Calculated properties

| Compound | Space group | Case | Functional | Remark | Result |
|---|---|---|---|---|---|
| WS₂ (tungsten disulphide) | P6̄m2 | p-type transport | HSE06+SOC | - | peak thermoelectric power factor per relaxation time at room temperature 6.4 ×10¹⁰ W/(m K² s); peak thermoelectric power factor per relaxation time at 600 K 18 ×10¹⁰ W/(m K² s); peak thermoelectric power factor per relaxation time at 900 K 31 ×10¹⁰ W/(m K² s) |
| Be₄SeTe₃ | P4̄m2 | - | DFT-r2SCAN | - | largest linear electro-optic coefficient 0.32 pm/V; largest EO figure of merit n³r 5.35 pm/V; maximum n³r/ε with ε along the applied field 0.65 pm/V |
| strontium calcium ruthenium oxide (Sr₃CaRu₂O₉) | P2₁/c | - | r2SCAN+SOC | - | MAE per unit volume 0.29 MJ/m³ |
| La₃Ni₂O₆ (La326) | I4/mmm | - | r2SCAN+U | - | enthalpy of formation -2.82 eV/atom |
| lanthanum iridium antimonide (La₆IrSb₂) | P6̄2m | 121Sb Mössbauer parameters | r2SCAN+rVV10 | - | Sb quadrupole coupling constant -0.63 mm/s; electric field gradient V_zz at Sb 1.45 ×10²¹ V/m²; asymmetry parameter η of the Sb EFG tensor 0.56 |
| Y-Sc-Pd-Au compound YScPdAu | Amm2 | - | DFT-r2SCAN | - | unsigned quadrupole coupling constant (QCC) of Au 275 MHz; highest Au NQR frequency 143 MHz |
| CdCu₂GeSTe₃ | Cm | - | GW (G₀W₀@HSE06) | - | calculated lowest direct bandgap 1.04 eV; calculated band gap including spin-orbit coupling 0.97 eV; calculated smallest direct gap including spin–orbit coupling (SOC) 0.99 eV |
| baddeleyite-type niobium oxynitride | P2₁/c | substitutional F on the O site (FO), in equilibrium with the host's decomposition products | r2SCAN with HSE06 band edges | further charges may be stable | defect formation energy at the valence band maximum (q = +1) -1.96 eV; defect formation energy at the valence band maximum (q = 0) 0.79 eV |